Computed values

Calculations on V_GaH_2 near the interface of amorphous SiO2 on amorphous InGaZnO4 (a-InGaZnO4 side of interface 1, d = 2.6 Å) with r²SCAN (remark: one site in one model; one charge is only metastable; the glass itself may hold the carrier; includes a wider rearrangement of the stack; an unsure charge correction; the same calculation in HSE06 missed its lab check) yield an Et − Ev (+4/+1), a-InGaZnO4 of -0.16 eV.

Calculations on near-interfacial O_i defect in an a-Al2O3/a-InGaZnO4 stack (3.9 Å into the amorphous InGaZnO4 from interface 1, bonded to 1 Ga + 2 O at charge +2, bonded to 1 Ga + 2 In at charge -2) with TASK (remark: one site in one model; a metastable level in HSE06; the glass itself may hold the carrier; the same calculation in HSE06 missed its lab check) yield an Et − Ev (0/-1), a-InGaZnO4 of 0.58 eV and an Et − Ev (-1/-2), a-InGaZnO4 of 0.63 eV.